Crystal	Case	Method	Result
gas-phase protolysis PtH(CH3)2Cp + H2 → PtH2(CH3)Cp + CH4	-	ωB97X-D3(BJ)	length of the newly formed Pt–H bond in the first product 1.54 Å; Pt-H Mayer BO (bond formed, product 1) 0.88; q_Pt (Hirshfeld, product 1) 0.34 e; length of the newly formed H–C bond in the second product 1.10 Å; Mayer bond order of the new H-C bond in the second product 1.00
reaction of gaseous Pt(CH₃)₂(cod) with AlH(CH₃)₂ to give PtH(CH₃)(cod) and Al(CH₃)₃	cod: 1,5-cyclooctadiene	ωB97X-D3(BJ)	length of the newly formed Pt–H bond in the first product 1.59 Å; Pt-H Mayer BO (bond formed, product 1) 0.92; q_Pt (Hirshfeld, product 1) 0.27 e; length of the newly formed Al–C bond in the second product 1.96 Å; Mayer bond order of the new Al-C bond in the second product 1.05; q(Al) (Hirshfeld, second product) 0.59 e